| crystal | space group | theory | cohesion energy calculated with SO coupling [eV atom⁻¹] |
|---|---|---|---|
| C10H7O5W | P-1 | r2SCAN+rVV10 | 5.40 |
| Li6OsO6 | R-3 | r2SCAN | 4.52 |
| CoTa2S6 | C2/m | r2SCAN+rVV10 | 5.26 |
| Rb5Hf2F13 | C2/m | r2SCAN | 4.98 |
| Y3PtSi3 | Imm2 | r2SCAN | 5.49 |
| K3WO3F3 | R3 | r2SCAN | 4.88 |
| C3H8Cl5N2NaO2Os | P-1 | r2SCAN+rVV10 | 4.00 |
| Pt3P2S8 | P-3m1 | r2SCAN+rVV10 | 4.05 |
| C8H11ClOPtS | P-1 | r2SCAN+rVV10 | 4.51 |
| Ca3Hf3WN8 | R-3m | r2SCAN | 6.20 |
| Hf2ON2 | C2/m | r2SCAN | 7.29 |
| PtScF6 | P-1 | r2SCAN | 4.56 |